Compound & Method & Remark & Bond dissociation energy at 0 K [eV] \\
\hline
removal of one oxygen atom from an isolated MoOBr$_{3}$ molecule to leave MoBr$_{3}$ & B2GP-PLYP-D3(BJ)//ωB97X-D3(BJ) & not checked against measurements & 6.44 \\
gas-phase dissociation Ga(C5Me5)Me2 → GaMe2 + C5Me5 & PBE0-D3(BJ)//ωB97X-D3(BJ) & not checked against measurements & 2.59 \\
gas-phase dissociation FeCp(SiH3)(CO) → FeCp(SiH3) + CO & PBE0-D3(BJ)//ωB97X-D3(BJ) & not checked against measurements & 1.05 \\
gas-phase dissociation CuCp → Cu + Cp & r2SCAN-D4//ωB97X-D3(BJ) & not checked against measurements & 2.21 \\